First-principles data

hexagonal lanthanum oxide (P$\bar{3}$m1), Si-F pair (Si$_{\mathrm{La}}$–F$_{\mathrm{O}}$), charge +1, spin 1/2, on the O site with 6 La at a mean 2.73 Å, about C1 symmetry, nucleus: La with 7 O at 2.32 to 2.88 Å, 3.76 Å from the atom with the most spin by r2SCAN on HSE06 geometries (remark: hardly checked against measurements for such a metal; this charge is never the stable one; the cell is far too small for this state; the orbital term is left out, and may be large; the isotropic part lacks core polarization) => ¹³⁹La Fermi contact hyperfine coupling 60.2 MHz, anisotropic ¹³⁹La hyperfine coupling constant b (A∥ = a + 2b) 4.49 MHz
bare (111)-oriented Ir, band of the bend of CH bonded to two C and Ru (the 5th highest in wavenumber of 6 such; 2 modes per cell) at the reacting site after the step RuCp2 → Ru(C5H5)* + C5H5*, 1.0 nm² cell by PBEsol (remark: not checked against measurements; the product may have lower forms) => integrated IR absorption intensity per cell, polarised along the surface normal 0.1 km/mol
2H-aluminum nitride, substitutional Tc impurity at the Al site, net spin 4 μB at charge 0 and 5 μB at charge -1, in a metastable form at charge 0 by HISS (remark: such values missed their lab check) => vertical transition energy for radiative electron capture, initial charge state 0 1.74 eV, vertical absorption energy for exciting an electron from the defect at charge -1 to the conduction band 3.72 eV, vertical emission energy for radiative hole capture at charge state -1 2.90 eV, E$_{abs}$ for hole photoemission to the valence band from q = 0 (vertical) 4.87 eV
(010)-oriented β-Ga$_{2}$O$_{3}$ with a hydroxylated surface (terminal OH: 5.8 × 10¹⁴ cm⁻², bridging OH: 5.8 × 10¹⁴ cm⁻²), Zr atom (in C6H18N3Zr; bonded to 3 N, and to 4 O of the surface) of the adsorbed product of the step O-H* + Zr(NMe2)4 → O-Zr(NMe2)3* + HNMe2, coverage 0.73 per nm² by r2SCAN ΔSCF on r2SCAN+rVV10 geometries (remark: its lab check passed, but had no case like this; its calibration, in a metal, may not carry over; the product may have lower forms; less sure for a transition metal in a compound) => Zr 3d5/2 core-level binding energy (CLBE, from the surface's pre-adsorption vacuum level, aligned to one measured peak) 185.66 eV
3C-gallium phosphide, vacancy-Si pair (V$_{\mathrm{Ga}}$–Si$_{\mathrm{Ga}}$), charge -1, spin 1/2, about C1 symmetry, nucleus: P with 3 Ga at 2.32 to 2.34 Å, 3.6 Å from the atom with the most spin by PBEsol on HSE06 geometries => local spin population from Voronoi analysis 0.098 electrons
hydrogen at the Σ27 (115)[1$\bar{1}$0] symmetric tilt grain boundary in fcc Cu, interstitial, 3.01 solute atoms per nm² by PBEsol + Landauer transport (remark: the same calculation in r2SCAN missed its lab check on pure metals' clean boundaries; may depend on the cell's size; may not be converged) => impurity-induced excess boundary resistance (resistance × area) 0.095 fΩ m², specific resistance 0.217 fΩ m², average probability of electron reflection 19.7 %, Landauer conductance per unit area 0.9088 ×10¹⁵ S/m²
N vacancy with added O near the interface of SiO2 on Si3N4 (model 2), 0.0 Å into the amorphous Si3N4 from interface 1 by HISS (remark: one site in one model; not checked against measurements) => E$_{bind}$ of O (isolated-atom reference, positive = stable against loss of the atom), same charge 0 with and without the atom 7.59 eV, E$_{bind}$ of O (isolated-atom reference, positive = stable against loss of the atom), same charge -1 with and without the atom 7.47 eV, E$_{bind}$ of O (isolated-atom reference, positive = stable against loss of the atom), E$_{F}$ at mid-gap of amorphous Si$_{3}$N$_{4}$ 7.59 eV, binding energy of O relative to a free O atom (positive if bound), Fermi level at the CBM of amorphous Si$_{3}$N$_{4}$ 7.47 eV
SiH$_{2}$Cl$_{2}$(ads) → SiH$_{2}$Cl(ads) + Cl(ads) on WSi$_{2}$(112) (tetragonal, Si termination, W precoverage 18.5 nm⁻²), 1.24 nm² cell by harmonic transition-state theory on RPBE//rev-vdW-DF2 (remark: an adsorbed state may be short-lived; the layer is metastable; only an estimate, as no saddle converged; further bonds break past the saddle) => log10(k$_{rev}$/s⁻¹) at 300 °C, per site at unit coverages 1.0
first transition state in the aqueous cleavage of the Ge-O bond of Ge(OH)3-OH by HF, 3 further explicit waters, etchant at 1 mol/L, associative path; at this point: Ge-F forms and 2 H transfers by B3LYP-D4/C-PCM => angle between the incoming and leaving groups at the reaction center 79 deg
a-InGaO (In:Ga = 2:1), In atom (with a share of the trapped electrons; neighbours O at 2.18, 2.23, 2.24, 2.29 and 2.47 Å; nearest metal In at 2.87 Å; 3.51 Å from the defect) at interstitial H (charge -1; as a hydroxyl; nearest metals Ga at 2.4 Å, In at 2.5 Å, In at 2.7 Å, In at 2.7 Å and In at 2.8 Å) by HSE06 on r2SCAN geometries (remark: such values missed their lab check, which had only other elements; a learned potential made the glass; metals trap two of the electrons, and in HSE06 such forms are almost never as stable as charge +1; the sign means little, as η is near 1) => nuclear quadrupole interaction constant C_Q(¹¹⁵In) 210 MHz, EFG asymmetry parameter η 0.96
diffusion of the interstitial B along the coincidence interface of Al3Sc(111) with O-terminated α-quartz SiO2(0001), matched at 3:4 surface cells, rotated by 30°, SiO2 strained by 1.7% and 1.7% by RPBE (remark: the same calculation in r2SCAN missed its lab check; an idealized interface; some host atoms leave their sites in the lowest form; depends on the coverage, as the displaced atoms near their own image; a lower structure may exist) => E$_{segr}$ vs the same defect in bulk Al$_{3}$Sc (<0 = bound) -1.79 eV
one V atom on a free-standing octahedral (1T) PtS$_{2}$ monolayer missing one S atom from its upper face by r2SCAN+rVV10 (remark: this method missed its lab check) => transition-state energy relative to the isolated atom, for passage through the sheet -3.25 eV, energy change on moving one V atom from the bulk to the transition state for crossing the sheet 1.66 eV
HfO$_{2}$ in the tetragonal P42/nmc phase with 3.12% magnesium and 6.25% niobium substitution on the cation sublattice, stress-free, one quasi-random Hf29Nb2MgO64 cell by r2SCAN+rVV10 => effective coordination number of Nb 4.4, average bond length of Nb 1.926 Å, effective coordination number of Hf 6.6, average bond length of Hf 2.133 Å, effective coordination number of Mg 5.6, average bond length of Mg 2.104 Å
perovskite BaZrO3 with 1 In for Zr and 1 interstitial H in 8 formula units, lowest arrangement found, stress-free, space group Pm by DD-PBE0 on r2SCAN+rVV10 geometries (remark: not checked against measurements) => computed bandgap 5.07 eV
AlGa$_{7}$As$_{8}$ (F$\bar{4}$3m), substitutional Mo impurity at the Ga site, an ordered alloy, on the 4a site with 4 As neighbours at a mean 2.46 Å, in the growth that favours it most, with chemical potentials relative to the elements of -0.36 eV for Mo and -0.65 eV for Ga by r2SCAN with HSE06 band edges (remark: not checked against measurements) => charge-state +3 formation energy (E$_{F}$ at the VB maximum) 2.50 eV, charge-state +1 formation energy (E$_{F}$ at the VB maximum) 1.55 eV, charge-state 0 formation energy (E$_{F}$ at the VB maximum) 2.56 eV, charge-state -1 formation energy (E$_{F}$ at the VB maximum) 3.67 eV, formation energy (E$_{F}$ = E$_{g}$/2) 2.29 eV
gaseous Mo(acac), name: (acetylacetonato)molybdenum by binary-encounter-Bethe (BEB) theory on G0W0 levels//ωB97X-D3(BJ) (remark: not checked against measurements; a ground state's spin is unsure) => total electron-impact ionization cross section at 8 eV 0.621 Å², total electron-impact ionization cross section at 10 eV 1.83 Å², total electron-impact ionization cross section at 12 eV 3.25 Å², total electron-impact ionization cross section at 15 eV 5.59 Å², total electron-impact ionization cross section at 20 eV 10.2 Å², total electron-impact ionization cross section at 30 eV 16.6 Å²
beta-Si3N4 (P63/m), vanadium (V, which isn't a vacancy) on Si's site, charge -1, spin 1, about Cs symmetry, nucleus: Si with 4 N at 1.67 to 1.75 Å, 2.96 Å from the atom with the most spin, mean of 2 alike by r2SCAN on HSE06 geometries => local spin population from Voronoi analysis 0.010 electrons
Ge dangling bond with mixed back-bonding (two Si, one Ge) near SiO$_{2}$-covered relaxed Si$_{0.5}$Ge$_{0.5}$(001), 0.9 Å into the Si0.5Ge0.5 from interface 1, total charge 0, reaction: Ge• + H2 → Ge-H + H by RPBE (remark: one path at one site in one model; the same calculation in HSE06 missed its lab check) => reaction energy referenced to isolated reactants, with the products fully separated 1.50 eV
a-InGaZnO (In:Ga:Zn = 1:2:1), Ga atom (bonded to 5 O; 3.52 Å from the defect) at interstitial H (charge -1; as H on metal; nearest metals Zn at 1.6 Å, Zn at 1.8 Å, Zn at 2.9 Å, In at 3.3 Å and Ga at 3.5 Å) by r2SCAN (remark: not checked against measurements; a learned potential made the glass; usually not the lowest form at this charge; includes a lasting rearrangement of the glass; without the cell's charged background, about 0.2 eV higher per unit of positive charge; with the core hole its sign may differ) => Ga 1s BE shift (initial state only) vs. mean Ga BE of the defect-free film -0.07 eV, ΔE$_{B}$(Ga 1s, initial state) with respect to the same site in the defect-free cell -0.05 eV
fluorine-terminated m-HfO$_{2}$(001) with a bridging F density of 7.6 nm⁻², surface Hf atom (bonded to 4 O and 2 F, and to F of the adsorbate; 1.1 Å below the adsorbate-free surface's top heavy atom) beside intact adsorbed hexafluoroacetylacetone (enol), coverage 0.95 per nm² by PBEsol ΔSCF on r2SCAN+rVV10 geometries (remark: its lab check passed, but had no case like this; one of several forms of this termination; the surface is metastable, as it has a lower form; its calibration, in a metal, may not carry over; at best metastable, as a reacted form is lower; less sure for a transition metal in a compound) => Hf 4f7/2 core-level binding energy (CLBE, from the surface's pre-adsorption vacuum level, aligned to one measured peak) 22.85 eV
bare Ta(110), Cl atom (in Cl3Hf; bonded to Hf) of the adsorbed product of the step HfCl4 → HfCl3* + Cl*, coverage 0.81 per nm² by RPBE ΔSCF on r2SCAN+rVV10 geometries (remark: not checked against measurements; the product may have lower forms; a charge-transfer final state, so the main line may lie higher) => Cl 2p3/2 BE shift (after adding the work function of the surface without adsorbates, reference: Cl attached to Hf in HfCl$_{4}$ vapor) -2.46 eV
TaN (P-62m), dissolved Pd, rich limits set by the pure elements or spontaneous vacancies, ignoring other compounds by RPBE on r2SCAN geometries (remark: the same calculation in r2SCAN missed its lab check; may not be converged with the cell's size; this route is in doubt) => equilibrium activation energy for diffusion by the Ta vacancy mechanism, relative to its most stable site (Ta-rich limit) 5.63 eV, equilibrium activation energy for diffusion by the Ta vacancy mechanism, relative to its most stable site (N-rich limit) 3.67 eV
a-InZnO (In:Zn = 1:2), Zn atom (bonded to 4 O; 3.95 Å from the defect) at an O vacancy with one H 3.9 Å away (charge -1; as H on metal; the missing O was bonded to 1 In and 3 Zn; the metals nearest to the vacant site are In at 1.7 Å, Zn at 1.8 Å, In at 2.4 Å, In at 2.5 Å and Zn at 3.2 Å) by r2SCAN (remark: not checked against measurements; a learned potential made the glass; it may ionize in a larger cell; metals trap two of the electrons, and in HSE06 such forms are almost never as stable as charge +1; includes a lasting rearrangement of the glass; without the cell's charged background, about 0.2 eV higher per unit of positive charge; with the core hole its sign may differ) => Zn 1s BE shift (initial state only) vs. mean Zn BE of the defect-free film 0.00 eV, ΔE$_{B}$(Zn 1s, initial state) with respect to the same site in the defect-free cell -0.07 eV
BeCu (Pm$\bar{3}$m), in shear on (110) along [1-11], other stresses relaxed by r2SCAN => volumetric strain at a shear strain of 1.4% 0.0 %, volumetric strain at a shear strain of 3.5% 0.0 %, volumetric strain at a shear strain of 7% 0.2 %, volumetric strain at a shear strain of 10.5% 0.3 %, volumetric strain at a shear strain of 12.2% 0.5 %, volumetric strain at a shear strain of 14% 0.6 %